Compound & Symmetry & Method & Result \\
\hline
Nb2V2C3 & C2/m & r²SCAN & distance between the nearest vanadium and carbon atoms 2.02 angstrom; distance between the nearest niobium and carbon atoms 2.15 angstrom \\
SrMn$_2$Ge$_2$ & I4/mmm, tetragonal & r²SCAN & distance between the nearest manganese and germanium atoms 2.57 angstrom; distance between the nearest strontium and germanium atoms 3.33 angstrom \\
Ruddlesden–Popper SrDy$_2$Al$_2$O$_7$ & - & r²SCAN & distance between the nearest aluminum and oxygen atoms 1.85 angstrom; distance between the nearest dysprosium and oxygen atoms 2.21 angstrom; distance between the nearest strontium and oxygen atoms 2.61 angstrom \\
Pd5Cu4 & I4/mmm & r²SCAN & distance between the nearest palladium and copper atoms 2.63 angstrom; nearest-neighbour Pd–Pd distance 2.66 angstrom \\